First-principles data

[PET-OMAD-S (machine-learned potential)] C3CdHf4 in P6_3/mmc, no. 194: G_Hill = 85.55 GPa, modulus of elasticity (Hill average) = 213.9 GPa, c11 = 303.7 GPa, c12 = 89.85 GPa, c13 = 73.60 GPa, c33 = 221.1 GPa